Calculated properties

zirconium nitride [Cmcm], substitutional C impurity at the N site (CN), under -1.5% of biaxial strain in the (11-20) plane, 25% C | rev-vdW-DF2 | density of states within about 0.4 eV of the Fermi energy 0.261 states/eV per atom